Simulation summary

Within r2SCAN, CaPd₆Bi [P4/mmm] is found to have a shortest Pd–Pd bond length of 2.85 Å, a shortest Ca–Pd bond length of 2.87 Å and a shortest Pd–Bi bond length of 2.87 Å. Within r2SCAN+rVV10, C12H20N2OSi [P21] is found to have a shortest H–C bond length of 1.09 Å, a shortest N–N bond length of 1.24 Å, a shortest C–O bond length of 1.40 Å and a shortest Si–O bond length of 1.66 Å. SrCa2Pd6Pt3 [R-3m] was studied in r2SCAN, where its shortest Pd–Pt bond length equals 2.68 Å, its shortest Ca–Pd bond length equals 3.09 Å and its shortest Sr–Pt bond length equals 3.13 Å. Ti5AgSb3 [P63/mcm] was studied in r2SCAN, where its shortest Ti–Ag bond length equals 2.74 Å, its shortest Ti–Sb bond length equals 2.78 Å and its shortest Ti–Ti bond length equals 2.79 Å. K₃VSi₂O₇ [Cmcm] was studied in r2SCAN+U, where its shortest Si–O bond length equals 1.61 Å, its shortest V–O bond length equals 2.01 Å and its shortest K–O bond length equals 2.66 Å. Within r2SCAN, V₂Pd₄Pt₃ [C2/m] is found to have a shortest V–Pt bond length of 2.66 Å, a shortest Pd–Pd bond length of 2.69 Å and a shortest Pd–Pt bond length of 2.71 Å. Within r2SCAN, Sc₂AsTe [R3m] is found to have a shortest Sc–As bond length of 2.67 Å and a shortest Sc–Te bond length of 2.99 Å. Within r2SCAN, BaScIrO₆ [P312] is found to have a shortest Ir–O bond length of 1.90 Å, a shortest Sc–O bond length of 2.09 Å and a shortest Ba–O bond length of 2.69 Å. Within r2SCAN+rVV10, Rb2Y2ZrS6 [C2/m] is found to have a shortest Zr–S bond length of 2.59 Å, a shortest Y–S bond length of 2.73 Å and a shortest Rb–S bond length of 3.29 Å. Within r2SCAN, HgCd(CO₃)₂ [C2/c] is found to have a shortest C–O bond length of 1.27 Å, a shortest Cd–O bond length of 2.29 Å and a shortest Hg–O bond length of 2.31 Å. K3Ag3As2 [R-3m] was studied in r2SCAN+rVV10, where its shortest Ag–As bond length equals 2.55 Å, its shortest K–As bond length equals 3.27 Å and its shortest K–K bond length equals 3.77 Å. Ce₃N₂Te₂ [C2/m] was studied in r2SCAN, where its shortest Ce–N bond length equals 2.25 Å and its shortest Ce–Te bond length equals 3.14 Å. Within r2SCAN, Y₂Mn₂Ga₂C [C2/m] is found to have a shortest Mn–C bond length of 1.95 Å, a shortest Y–C bond length of 2.50 Å and a shortest Ga–Ga bond length of 2.55 Å. Within r2SCAN, Ti₃Ni₇ [P1̄] is found to have a shortest Ni–Ni bond length of 2.36 Å and a shortest Ti–Ni bond length of 2.45 Å. Within r2SCAN+U, MnRhO₄ [Cmmm] is found to have a shortest Mn–O bond length of 1.89 Å and a shortest Rh–O bond length of 1.95 Å. NiPdCuSb [F4̄3m] was studied in r2SCAN, where its shortest Ni–Cu bond length equals 2.66 Å, its shortest Ni–Sb bond length equals 2.66 Å and its shortest Pd–Cu bond length equals 2.66 Å. Y2Zn2Sn [P4/mbm] was studied in r2SCAN, where its shortest Zn–Zn bond length equals 2.46 Å, its shortest Zn–Sn bond length equals 2.82 Å and its shortest Y–Zn bond length equals 3.04 Å. Ag₄Al₃ [C2/m] was studied in r2SCAN, where its shortest Ag–Al bond length equals 2.75 Å. double perovskite Sr₂TmSbO₆ was studied in r2SCAN, where its shortest Sb–O bond length equals 1.99 Å, its shortest Tm–O bond length equals 2.19 Å and its shortest Sr–O bond length equals 2.54 Å. Within r2SCAN, KNaPtP2 [Cmcm] is found to have a shortest P–P bond length of 2.18 Å, a shortest Pt–P bond length of 2.40 Å, a shortest Na–P bond length of 2.89 Å and a shortest K–P bond length of 3.39 Å. Ba₂MgBi₂ [Ibam] was studied in r2SCAN+rVV10, where its shortest Mg–Bi bond length equals 2.94 Å and its shortest Ba–Bi bond length equals 3.57 Å. BaSr₂Te₃ [Immm] was studied in r2SCAN+rVV10, where its shortest Sr–Te bond length equals 3.33 Å and its shortest Ba–Te bond length equals 3.40 Å. Within r2SCAN, Sr₃Pt₃Zn₂ [Cmcm] is found to have a shortest Pt–Zn bond length of 2.59 Å and a shortest Sr–Pt bond length of 3.07 Å. MgNiIn [Pnma] was studied in r2SCAN, where its shortest Ni–In bond length equals 2.55 Å and its shortest Mg–Ni bond length equals 2.61 Å. A-site-ordered perovskite CaCu₃Mn₄O₁₂ was studied in r2SCAN+U, where its shortest Mn–O bond length equals 1.90 Å, its shortest Cu–O bond length equals 1.95 Å and its shortest Ca–O bond length equals 2.54 Å. Within r2SCAN+U, MnAl₂WO₈ [Cmmm] is found to have a shortest Al–O bond length of 1.85 Å, a shortest Mn–O bond length of 1.88 Å and a shortest W–O bond length of 1.91 Å. Ba₃In₂Ge₂ [Immm] was studied in r2SCAN, where its shortest In–Ge bond length equals 2.74 Å, its shortest Ba–Ge bond length equals 3.55 Å and its shortest Ba–In bond length equals 3.56 Å. Within r2SCAN+rVV10, C₁₀H₉Cl₂N₃Zn [P1̄] is found to have a shortest N–H bond length of 1.02 Å, a shortest C–H bond length of 1.08 Å, a shortest C–N bond length of 1.34 Å, a shortest Zn–N bond length of 2.00 Å, a shortest Zn–Cl bond length of 2.20 Å and a shortest H–Cl bond length of 2.23 Å. Within r2SCAN, YZrPd6 [P4/mmm] is found to have a shortest Pd–Pd bond length of 2.81 Å, a shortest Zr–Pd bond length of 2.81 Å and a shortest Y–Pd bond length of 2.86 Å. Within r2SCAN+rVV10, Fr₄FeGa₃S₈ [P1] is found to have a shortest Fe–S bond length of 2.28 Å, a shortest Ga–S bond length of 2.28 Å and a shortest Fr–S bond length of 3.68 Å. Within r2SCAN, ZrNi4Ga [F-43m] is found to have a shortest Ni–Ni bond length of 2.37 Å, a shortest Ni–Ga bond length of 2.79 Å and a shortest Zr–Ni bond length of 2.79 Å. Within r2SCAN+rVV10, C₈H₂₀CdI₄N₂ [P2/c] is found to have a shortest H–C bond length of 1.09 Å, a shortest N–C bond length of 1.50 Å and a shortest Cd–I bond length of 2.79 Å.